[r2SCAN + Kubo-Greenwood on PBEsol geometries] HfN (Fm-3m), randomly placed Cl atoms on N sites, 5.8 per 100 lattice sites, or 12% of the N sites, atoms at rest, averaged over directions (remark: not checked against measurements): residual resistivity ρ0 = 35.1 μΩ·cm, residual resistivity per unit defect concentration = 6.1 μΩ cm per % of sites